DFT results

At the r2SCAN ΔSCF level, the nearest metal to an H on metal at an O vacancy holding one H (charge -1; with two electrons trapped on metals) in a-InGaZnO₄ obtained at a quenching rate of 3 K ps⁻¹ (remark: not checked against measurements; a learned potential made the glass; without the cell's charged background, about 0.2 eV higher per unit of positive charge; some sites may ionize in a larger cell; most sites are probably less stable than at charge +1) shows an avg. ΔBE(Zn 2p) (7 Zn sites, vs. mean Zn BE of the defect-free film) of 0.09 eV, a Zn 2p XPS binding-energy shift from the element's average in the defect-free film (lowest of 7 sites occupied by Zn) of -0.43 eV and a Zn 2p BE shift vs. the defect-free film's Zn mean (highest of 7 sites occupied by Zn) of 0.27 eV.